## trigonal Ga$_{6}$SbAs$_{5}$(10-10) slab (P31m), 6.1 Å film
PET-MAD-S 1.6 (machine-learned potential) results
surface energy γ: 0.63 J/m2

## hexagonal LiTaO$_{2}$(11-20) slab (P6$_{3}$/mmc), 4.3 Å film
DFT-HSE06 results
computed electronic band gap: 0.34 eV

## hcp Er(10-10) slab, 6.1 Å film
DFT-PBEsol results
spin polarisation in the vicinity of the Fermi level: -76.92 %
maximum local spin moment: 2.512 Bohr magnetons

## HfZrN2 (Pmmn), (010) surface, 6.8 Å film
DFT-r2SCAN results
WF: 2.04 eV

## monoclinic Au$_{4}$Ag$_{3}$CdIn (Cm)
DFT-r2SCAN results
bulk modulus: 115 GPa

## monoclinic ZnPSeS$_{2}$ (C2/m), 2D slab, 1 layer
HISS+SOC results
computed electronic band gap: 3.58 eV

## monoclinic Al$_{2}$S$_{2}$Se (C2/m)
HSE06+D3 results
mean interlayer d-spacing: 5.004 Å

## monoclinic Mg$_{2}$C$_{3}$(010) slab (C2/m), 9.3 Å film
DFT-PBEsol results
IP: 4.28 eV

## tetragonal ordered Cd$_{0.2}$Zn$_{0.8}$S$_{0.2}$Se$_{0.8}$(100) slab (I-4m2), 6.0 Å film
DFT (LDA) results
computed minimum direct band gap: 1.556 eV

## Ti2PdS6 (P-1), sheet, 1 layer
HSE06+D3 results
average distance from each atom to its closest neighbor: 2.280 Å
separation of the outermost nuclei along the surface normal: 3.461 Å
lattice constant a: 3.226 Å
lattice constant b: 9.615 Å

## In4Ga2SbP5 (C2/m)
DFT-r2SCAN results
formation energy: -0.03 eV atom⁻¹

## lithium niobite (LiNbO$_{2}$), point defect $\mathrm{Ag_{Nb}}$, 1 in 8
AM05 results
remark: doubtful: the moment doesn't fit the electron count, so bands are partly filled on this k-mesh
computed width of the largest electronic gap close to E$_{F}$: 0.505 eV
computed gap between the highest occupied and lowest unoccupied levels: 0.000 eV

## In3Ga5As8 (Pm)
DFT-HSE06 results
computed width of the largest electronic gap close to E$_{F}$: 0.707 eV
computed gap between the highest occupied and lowest unoccupied levels: 0.707 eV

## trigonal ScIn$_{2}$N$_{3}$ (P-3m1), point defect $\mathrm{Ti_{Sc}}$, 1 in 4
DFT-HSE06 results
remark: doubtful
computed width of the largest electronic gap close to E$_{F}$: 1.040 eV

## monoclinic KLaGeSe$_{4}$ (P2$_{1}$), point defect $\mathrm{Cl_{Se}}$ (site 4 of 4), 1 in 16
DFT-HSE06 results
remark: doubtful: it includes the strain energy of another functional's geometry
substitution energy E$_{sub}$: 0.43 eV

## triclinic MgAg$_{2}$Al$_{2}$ (P-1)
rSCAN results
density of states N(E) averaged over approximately E$_{F}$ ± 0.4 eV: 0.262 states/eV per atom

## YZrAs (P4/nmm), (100) surface, 10.2 Å film
AM05 results
WF: 2.87 eV

## hexagonal Sc$_{3}$PdAl$_{3}$Si$_{2}$(10-10) slab (P-62m), 17.1 Å film
DFT-HSE06 results
remark: doubtful: it includes the strain energy of another functional's geometry
surface energy γ: 1.40 J/m2

## monoclinic PdHF$_{6}$ (C2/m), neutral point defect $\mathrm{V_{F}}$ (2-fold site), 32-atom cell
DFT-r2SCAN results
density of states N(E) averaged over approximately E$_{F}$ ± 0.4 eV: 0.525 states/eV per atom

## orthorhombic Rh$_{2}$Cd$_{5}$ (Pbam), neutral point defect $\mathrm{Ar_{i}}$, 28-atom cell
DFT-HSE06 results
density of states N(E) averaged over approximately E$_{F}$ ± 0.4 eV: 0.285 states/eV per atom

## trigonal NiPt(11-20) slab (P3m1), 6.7 Å film
DFT-PBEsol results
WF: 4.96 eV

## monoclinic SnCl$_{2}$ (C2/m), neutral point defect $\mathrm{Cu_{i}}$, 27-atom cell
PBE0-1/3 results
total magnetic moment per cell: 1 Bohr magnetons
maximum local spin moment: 0.192 Bohr magnetons

## tetragonal Nb$_{5}$Te$_{4}$ (I4/m), point defect $\mathrm{N_{Te}}$, 1 in 12
DFT-HSE06 results
density of states N(E) averaged over approximately E$_{F}$ ± 0.4 eV: 0.428 states/eV per atom

## Au$_{2}$InSn, film with its surfaces parallel to the (100) planes, about 8 Å thick ({11-20} on the underlying hexagonal axes), with Ag for the outermost In
DFT-HSE06 results
computed electronic band gap: 0.00 eV

## monoclinic HgZn$_{2}$Te$_{3}$ (C2), neutral point defect $\mathrm{H_{i}}$, 24-atom cell
DFT-r2SCAN results
maximum atomic displacement in the host lattice: 0.485 Å

## hexagonal LaPd$_{2}$Al$_{3}$ (P6/mmm), point defect $\mathrm{In_{Al}}$, 11.1% In
DFT-r2SCAN results
density of states N(E) averaged over approximately E$_{F}$ ± 0.4 eV: 0.457 states/eV per atom

## orthorhombic CaTiO$_{3}$ (Imma), neutral point defect $\mathrm{V_{O}}$ (3-fold site), 40-atom cell
DFT-r2SCAN results
maximum atomic displacement in the host lattice: 0.125 Å

## C15 NbCr2 (Fd-3m), In substituting for Nb, 1 in 8
DFT-r2SCAN results
density of states N(E) averaged over approximately E$_{F}$ ± 0.4 eV: 0.830 states/eV per atom

## monoclinic BaSn$_{2}$Te$_{3}$ (C2/c)
PET-OMat-S (machine-learned potential) results
volume per atom: 37.8 Å³/atom

## tetragonal La$_{2}$Ni$_{4}$AlP$_{3}$ (P-4m2), point defect $\mathrm{Zn_{Al}}$, 1 in 4
DFT-r2SCAN results
lattice constant a: 4.031 Å
lattice constant c: 9.611 Å
average distance from the dopant site to its 4 nearest neighbors: 2.378 Å
per-atom volume change ΔV/V$_{0}$: -0.068 %

## monoclinic Pb$_{2}$PdCl$_{6}$(001) slab (P2$_{1}$/c), 16.1 Å film
DFT-r2SCAN results
computed minimum direct band gap: 1.764 eV

## D022 Pd$_{3}$In, point defect $\mathrm{Ni_{Pd}}$ (site 1 of 2), 1 in 24
PET-OMat-S (machine-learned potential) results
substitution energy E$_{sub}$: 0.56 eV